First-principles data

- reaction Al(N(CH3)2)2(Me-amd)* → Al(N(CH3)2)(Me-amd)* + N(CH3)2* on Al-terminated Ni2Al3(10-11), Me-amd: N,N'-dimethylacetamidinate: rev-vdW-DF2 (remark: the barrier may be far too high, as the path may not begin at the reactant's lowest pose) stretched Al-N bond length in the TS geometry (bond breaking) 3.02 Å, ν<sub>imag</sub> of the transition state (magnitude, slab frozen) 127 cm-1, total net Bader charge of the adsorbed species in the TS geometry -1.11 e, ΔZPE‡ (forward) -0.04 eV
- Al(iPr-amd)(C<sub>2</sub>H<sub>5</sub>)<sub>2</sub>* → Al(C<sub>2</sub>H<sub>5</sub>)<sub>2</sub>* + iPr-amd* on the Al-terminated NiAl(100) surface, iPr-amd: N,N'-diisopropylacetamidinate: rev-vdW-DF2 stretched Al-N bond length in the TS geometry (bond breaking) 3.07 Å, ν<sub>imag</sub> of the transition state (magnitude, slab frozen) 95 cm-1, total net Bader charge of the adsorbed species in the TS geometry -3.02 e, ΔZPE‡ (forward) -0.04 eV